formula & system & functional & remark & A$_{iso}$(¹⁷⁷Hf) [MHz] & ¹⁷⁷Hf dipolar HFC A$_{dip}$ (A∥ = A$_{iso}$ + 2A_dip) [MHz] \\
\hline
ferroelectric orthorhombic HfO$_2$ & yttrium-on-hafnium substitution, charge 0, spin 1/2, about C1 symmetry, nucleus: Hf with 7 O at 2.09 to 2.21 Å, 2.13 Å from the atom with the most spin & HSE & a lower, rearranged state exists; the defect's images may have set the spin's place; the electron may be partly the host's own; the isotropic part lacks core polarization & -16.4 & -0.54 \\